Simulation summary

[r²SCAN+rVV10] Cu1 La2 Ni1 Si4 in Amm2, neutral Si(Ni), 32-atom supercell: average DOS within approximately ±0.4 eV of the Fermi level = 0.281 states/eV per atom
[DFT (PBEsol)] Fe3 Ni7 Pt2 in P4/mmm: average DOS within approximately ±0.4 eV of the Fermi level = 0.915 states/eV per atom, spin polarization near the Fermi level = -54.95 %, largest local spin magnetic moment μ_spin = 3.010 μB
[mBEEF] Mo2 Nb1 Se2 Te4 in P3m1, neutral V(Mo) (site 2 of 2), 36-atom supercell (remark: doubtful: the cells may differ in a second way, such as a distortion that only some of them made, so their differences needn't come from the stated change): average DOS within approximately ±0.4 eV of the Fermi level = 0.490 states/eV per atom
[DFT (PBEsol)] N7 Sc6 Y1 in Immm, As(N) (site 4 of 4), substitution level 1/14: average DOS within approximately ±0.4 eV of the Fermi level = 0.075 states/eV per atom
[vdW-DF] F6 Na1 Ni1 Rb2 in Fm3̄m, Pt(Ni), substitution level 1/4: average DOS within approximately ±0.4 eV of the Fermi level = 0.352 states/eV per atom, spin polarization near the Fermi level = 15.46 %, total spin moment ms of the cell = 4.345 μB, largest local spin magnetic moment μ_spin = 1.173 μB
[DFT (PBEsol)] Al16 Co15 Ti1 in Fm3̄m: average DOS within approximately ±0.4 eV of the Fermi level = 0.582 states/eV per atom, spin polarization near the Fermi level = 13.47 %, largest local spin magnetic moment μ_spin = 0.373 μB
[DFT-LDA] PtGaSi in F-43m: average DOS within approximately ±0.4 eV of the Fermi level = 0.316 states/eV per atom
[WC] ScNi5 in P6/mmm: average DOS within approximately ±0.4 eV of the Fermi level = 1.180 states/eV per atom, spin polarization near the Fermi level = -20.62 %, largest local spin magnetic moment μ_spin = 0.325 μB